Calculated properties

| Compound | Space group | Functional | Result |
|---|---|---|---|
| Mn₅Fe₂Co₇ | P4/mmm, tetragonal | PET-OMat-S (machine-learned potential) | elastic constant C44 116.8 GPa; Poisson's ratio (Hill average) 0.263; longitudinal speed of sound in a polycrystal 5.921 km/s; transverse speed of sound in a polycrystal 3.360 km/s; elastic Debye temperature 491.1 K |
| GaBN₂ | R3m, rhombohedral | PET-OMAD-S (machine-learned potential) | elastic constant C44 137.3 GPa; Poisson's ratio (Hill average) 0.264; Vickers hardness (empirical estimate) 20.50 GPa; longitudinal speed of sound in a polycrystal 8.973 km/s; transverse speed of sound in a polycrystal 5.081 km/s; elastic Debye temperature 822.0 K |
| Nb₈Mn | I4/mmm, tetragonal | PET-OMat-S (machine-learned potential) | elastic constant C44 8.56 GPa; Poisson's ratio (Hill average) 0.442; longitudinal speed of sound in a polycrystal 4.948 km/s; transverse speed of sound in a polycrystal 1.598 km/s; elastic Debye temperature 208.6 K |
| Pd₅Ni | P-62m, hexagonal | EAM (force field) | elastic constant C44 37.48 GPa; Poisson's ratio (Hill average) 0.377; longitudinal speed of sound in a polycrystal 4.719 km/s; transverse speed of sound in a polycrystal 2.094 km/s; elastic Debye temperature 289.6 K |